Y₂Ge₅ (Pmmn, orthorhombic), wavelength: 633, thickness: 10 by r²SCAN, from the optical spectrum → ħω_p (Drude) 4.95 eV
NbSr₂O₄ (I4/mmm, tetragonal) by r²SCAN+rVV10, from the optical spectrum → ħω_p (Drude) 3.00 eV
Hf4ZnN2 (Cmcm) by r²SCAN+rVV10, from the optical spectrum → ħω_p (Drude) 3.63 eV
CuPd₆Mn₂ (P4₂/mnm, tetragonal) by r²SCAN+rVV10, from the optical spectrum → ħω_p (Drude) 4.03 eV